Calculated properties

Task: estimate the r2SCAN + T-matrix and Boltzmann transport result for carbon-site gold (AuC) in β-SiC ([defect] = 1×10²⁰ cm⁻³, q = +3, ignoring scattering from mobile carriers) (remark: this method missed its lab check on dopants that give free carriers; the defect's scattering is probably a little low).
Answer: κL (300 K, defect IFC perturbation only) 266 W/(m·K)